Calculations on Ta2Ni3S8 in Fmmm with PBE yield a magnetic moment per atom of 0.0 μB per atom.

With r2SCAN, we obtain for V3Sn2Se2 in C2 a magnetic moment per atom of 0.0 μB per atom.

Calculations on MoMn3B4 in Imm2 with r2SCAN (remark: the magnetic order is undecided) yield a magnetic moment per atom of 0.0 μB per atom.

With r2SCAN, we obtain for RuCoCeAs2 in Cmme a magnetic moment per atom of 0.0 μB per atom.

With PBE0, we obtain for beryllium metaphosphate (BeP2O6) in Fdd2 a magnetic moment per atom of 0.0 μB per atom.

With r2SCAN, we obtain for α-PdCl2 in Pnnm a magnetic moment per atom of 0.0 μB per atom.

Calculations on AlLa3I3 in Pm-3m with r2SCAN yield a magnetic moment per atom of 0.0 μB per atom.

With r2SCAN+rVV10, we obtain for Tl4ICl3 in R3m a magnetic moment per atom of 0.0 μB per atom.

Calculations on In3SiH3Te3 in Cm with r2SCAN yield a magnetic moment per atom of 0.0 μB per atom.

Calculations on Lu3Tl2AsTe4 in R-3m with r2SCAN+rVV10 yield a magnetic moment per atom of 0.0 μB per atom.

Calculations on potassium hexafluorophosphate (KPF6) in R-3 with r2SCAN+rVV10 yield a magnetic moment per atom of 0.0 μB per atom.

Calculations on LaLuSe3 in Cmcm with vdW-DF3-opt2 yield a magnetic moment per atom of 0.0 μB per atom.

With r2SCAN+rVV10, we obtain for CsK4Br5 in I4/m a magnetic moment per atom of 0.0 μB per atom.

Calculations on VTiB4 in P6/mmm with r2SCAN yield a magnetic moment per atom of 0.0 μB per atom.

With r2SCAN+rVV10, we obtain for HfPb2O4 in Aea2 a magnetic moment per atom of 0.0 μB per atom.

Calculations on LaK2ClF4 in P4/mmm with r2SCAN yield a magnetic moment per atom of 0.0 μB per atom.

Calculations on Mn3Sr4O10 in Cmce with r2SCAN+U yield a magnetic moment per atom of 0.0 μB per atom.

With r2SCAN, we obtain for Ca2Bi2O7 in Fd-3m a magnetic moment per atom of 0.0 μB per atom.

Calculations on NiCs2O3 in Cmcm with r2SCAN yield a magnetic moment per atom of 0.0 μB per atom.

Calculations on VCrLiTe3 in P-31m with r2SCAN+rVV10 yield a magnetic moment per atom of 0.5 μB per atom.

Calculations on Fe2GeO5 in I41/amd with r2SCAN yield a magnetic moment per atom of 0.0 μB per atom.

Calculations on BaI2 in P-3m1 with r2SCAN yield a magnetic moment per atom of 0.0 μB per atom.

Calculations on MnCoS2 in P-3m1 with r2SCAN+rVV10 yield a magnetic moment per atom of 0.0 μB per atom.

Calculations on AlNi3Mg2O8 in R3m with r2SCAN yield a magnetic moment per atom of 0.2 μB per atom.

With PBE, we obtain for IrOs7B2 in P3m1 a magnetic moment per atom of 0.0 μB per atom.

With r2SCANh, we obtain for SnZnLi2S4 in Pc a magnetic moment per atom of 0.0 μB per atom.

Calculations on CuLa3SiS7 in P63 with r2SCANh yield a magnetic moment per atom of 0.0 μB per atom.

Calculations on Pd2Zr in I4/mmm with r2SCAN yield a magnetic moment per atom of 0.0 μB per atom.

Calculations on magnesium tetraphosphide (MgP4) in P21/c with HSEsol yield a magnetic moment per atom of 0.0 μB per atom.

Calculations on PtTeSe in P21 with r2SCAN+D3 yield a magnetic moment per atom of 0.0 μB per atom.

With r2SCAN, we obtain for NbLaSi in P4/nmm a magnetic moment per atom of 0.2 μB per atom.

Calculations on BeNiTmB in P212121 with PBE (remark: 4f moments left out) yield a magnetic moment per atom of 0.0 μB per atom.